Computed values

Ca3SiO in Pm-3m, (110) surface by DFT-r2SCAN -> IP 1.80 eV
ordered Cd0.5Zn0.5Se0.5S0.5 in P222_1, no. 17 by DFT-r2SCAN -> calculated density 5.02 g/cm3, energy above the lowest-energy combination of other phases 46 meV per atom, E_coh per atom 2.83 eV atom⁻¹
Li31Zr16N31 in Cm by DFT-r2SCAN -> enthalpy of formation -1.27 eV atom⁻¹
Ta4Zn2AcBa5O18 in P2/m, no. 10 by DFT-r2SCAN -> modulus of rigidity 68 GPa, tensile modulus 178 GPa
InBeMgAsTe2 in P6_3mc, no. 186 by DFT-HSE06 -> theoretical smallest valence-to-conduction band separation at the same k-point 1.99 eV, theoretical E_g^SOC 1.77 eV
Na2Sr4(O2)5 in C2/m, (001) surface by DFT-r2SCAN -> IP 4.17 eV
SnBaGe3O9 in P-6c2, no. 188 by DFT-r2SCAN -> calculated density 4.78 g/cm3, energy above the lowest-energy combination of other phases 10 meV per atom, E_coh per atom 5.08 eV atom⁻¹
Hf5Mg2O12 in P1, no. 1, (10-2) surface by DFT-r2SCAN -> surface energy per unit area 1.17 J/m^2